Computed values

r2SCAN+D3(BJ)-ATM predicts that Mg4La4BiP3O2 (Amm2) has a volume of 20.4 Å³/atom.

LDA predicts that K2NiH4 (I4/mmm) has a volume of 11.8 Å³/atom.

PBEsol predicts that LiOsBr6 (R-3m) (at 1 GPa) has a volume of 30.9 Å³/atom.

HSE06 gives In4BP5 (R3m) a volume of 22.9 Å³/atom.

HSE06 gives SnMg2S3 (P3m1) a volume of 25.8 Å³/atom.

PBEsol predicts that Sc3Ir4Zn (R-3m) has a volume of 15.5 Å³/atom.

SevenNet-l3i5 (machine-learned potential) gives SbB2NAs2 (Imm2) a volume of 15.1 Å³/atom.

SevenNet-l3i5 (machine-learned potential) gives Li2ScAlO4 (R-3m) a volume of 11.3 Å³/atom.

HSE06 predicts that In8As7Sb (P-4m2) (+3.6% biaxial strain in the (001) plane) has a volume of 30.2 Å³/atom.

r2SCAN gives Pt4Ni3 (R3) (spins alternating (0001) planes) a volume of 13.5 Å³/atom.

HSE06+D3(BJ) gives Mo2TiVSe8 (Pmm2) a volume of 19.1 Å³/atom.

SevenNet-l3i5 (machine-learned potential) gives CrCu3 (I4/mmm) (remark: not the ground state) a volume of 12.5 Å³/atom.